First-principles data

Within r²SCAN+rVV10, an N atom (in C11H24N3Zr; bonded to 2 C and Zr; N-C 1.44 to 1.45 Å, N-Zr 2.11 Å) of reacted ZrCp(NMe2)3 (turned into C11H24N3Zr (with H from the slab, on O)) on hydroxylated (001) face of anatase-phase TiO$_{2}$ bearing 4.7 terminal OH groups per square nanometer (at a coverage of 0.78/nm²) (remark: the real surface's full reconstruction is left out; other products may be lower) is found to have a z − z(top heavy atom of the adsorbate-free surface) of 4.2 Å.
Within r²SCAN+rVV10, an F atom (in a molecule with no bond to the surface; bonded to C; F-C 1.31 Å; one of 4 alike) of intact adsorbed hexafluorobutadiene on amorphous Al$_{2}$O$_{3}$ with 7.2 OH groups/nm² (at a coverage of 0.90/nm²) (remark: one small patch, and a learned potential made the glass; the surface is metastable, as it has a lower form) is found to have a z − z(top heavy atom of the adsorbate-free surface) of -1.1 Å.
Within r²SCAN+rVV10, a Pt atom (in C2H6Pt; bonded to 2 C, and to 2 Si and 2 Ni of the surface) of reacted Pt(MeCp)Me3 (split into C2H6Pt (on Ni and Si), C6H7 (on Ni and Si) and CH3 (on Si)) on bare NiSi(010), in the setting Pnma, whose b is the shortest axis (coverage 0.89 per nm²) (remark: the thin slab distorts; the surface is metastable, as it has a lower form; other products may be lower) is found to have a z − z(top heavy atom of the adsorbate-free surface) of 1.3 Å.
An F atom (in F5Mo; bonded to Mo, and to 2 La of the surface; F-Mo 1.93 Å, F-surface La 2.84 to 2.87 Å; one of 2 alike) of reacted MoF6 (split into F5MoO (with O from the slab, on La) and F (on La)) on pristine hexagonal La$_{2}$O$_{3}$(0001) (at a coverage of 0.83/nm²) was studied in r²SCAN+rVV10 (remark: other products may be lower), where its z − z(top heavy atom of the adsorbate-free surface) equals 1.3 Å.